Simulation summary

Formula; Symmetry; System; Method; Remark; Formation enthalpy [eV atom⁻¹]; experiment
Sr3CaIr2Au2In8; Cm; -; PET-OMat-S (machine-learned potential); -; -0.49; -
Pd₃V₂S₈; P3̄m1; -; r²SCAN+D3(BJ); -; -0.72; -
Mg₈SeTe₇; Pmm2; -; r²SCAN+D3(BJ)-ATM; -; -1.08; -
Cd₂HfTiO₆; R3; -; HSE06 hybrid DFT; -; -2.54; -
Ti₃Nb₃C₂; Pmm2; -; SCAN; doubtful: it includes the strain energy of another functional's geometry; -0.44; -
CoC₄N₂H₈O₄; C2/m; ultrathin sheet, 1 layer; SOGGA; doubtful: it includes the strain energy of another functional's geometry; -0.53; -
TlF; Pmmn; -; MS1; doubtful: it includes the strain energy of another functional's geometry; -1.64; TlF (Pbcm): formation enthalpy -324.7 kJ/mol (298 K)
Mn2Au10AlIn; I4/mmm; -; GGA-PBEsol; -; -0.06; -
BaBi₂O₆; P3̄1m; -; DFT-LDA; doubtful: it includes the strain energy of another functional's geometry; -1.69; -
Ba2Ge6Te7Se; Cm; -; GGA-PBEsol; -; -0.46; -
ScNi8P2; C2/m; -; HSE06 hybrid DFT; doubtful: it includes the strain energy of another functional's geometry; -0.48; -
Fe₃As; P6₃/mmc; -; GGA-PBEsol; -; -0.02; -